Computed values

| Crystal | Symmetry | Functional | Remark | Highest spin moment of any atom [μ_B] |
|---|---|---|---|---|
| Y6Mn2Al2PS13 | P1, no. 1 | optB88-vdW | not the ground state | 4.042 |